DFT results

1. La2Cu2O5 [Pbam, orthorhombic], double counting: following, kelvin: 600: PBEsol+DMFT at 600 K, paramagnetic largest long-lived local moment along one axis in paramagnetic DMFT 0.8 μ_B, max. local √⟨m_z²⟩ (DMFT) 0.92 μ_B
2. PdCrCl6 [C2/m]: PBEsol+DMFT at 600 K, paramagnetic largest long-lived local moment along one axis in paramagnetic DMFT 3.1 μ_B, Eg (DMFT, paramagnetic) 0.5 eV
3. Fe3O4 [Imma], double counting: following, kelvin: 600: PBEsol+DMFT at 600 K, paramagnetic largest long-lived local moment along one axis in paramagnetic DMFT 4.7 μ_B, max. local √⟨m_z²⟩ (DMFT) 4.77 μ_B
4. cupric oxide [P6_222, hexagonal], double counting: following, kelvin: 600: PBEsol+DMFT at 600 K, paramagnetic largest long-lived local moment along one axis in paramagnetic DMFT 0.8 μ_B, max. local √⟨m_z²⟩ (DMFT) 0.94 μ_B
5. CuCoF6 [C2, monoclinic], double counting: fixed, kelvin: 600: PBEsol+DMFT at 600 K with a fixed double counting, paramagnetic largest long-lived local moment along one axis in paramagnetic DMFT 3.5 μ_B, max. local √⟨m_z²⟩ (DMFT) 3.56 μ_B
6. T′-lanthanum cuprate [I4/mmm, tetragonal], double counting: following, kelvin: 600: PBEsol+DMFT at 600 K, paramagnetic largest long-lived local moment along one axis in paramagnetic DMFT 0.2 μ_B, max. local √⟨m_z²⟩ (DMFT) 0.73 μ_B
7. La3CoO6 [Cmc21], double counting: following, kelvin: 600: PBEsol+DMFT at 600 K, paramagnetic largest long-lived local moment along one axis in paramagnetic DMFT 3.7 μ_B, max. local √⟨m_z²⟩ (DMFT) 3.70 μ_B
8. CrSiO3 [Pnma], double counting: following, kelvin: 600: PBEsol+DMFT at 600 K, paramagnetic largest long-lived local moment along one axis in paramagnetic DMFT 3.9 μ_B, max. local √⟨m_z²⟩ (DMFT) 3.96 μ_B